Crystal & Space group & Functional & min. optical phonon freq. at Γ (imag. as negative) [1/cm] \\
\hline
Ge$_5$PbSi$_4$ & R3m, no. 160 & MACE-MPA-0 (machine-learned potential) & 32.97 \\